{"formula": "amorphous InGaZnO4 (cooled at 3 K/ps)", "case": "O atom (bonded to 2 In, 1 Ga and 1 Zn; 3.72 Å from the defect) at interstitial H (charge -1; as H on metal; nearest metals Zn at 1.6 Å, Zn at 1.8 Å, Ga at 3.0 Å, Zn at 3.4 Å and Zn at 3.4 Å)", "xc": "LAK on r²SCAN geometries", "remark": "such values missed their lab check; a learned potential made the glass; usually not the lowest form at this charge; includes a lasting rearrangement of the glass; the sign means little, as η is near 1", "quadrupole coupling C_Q of ¹⁷O [MHz]": 2.92}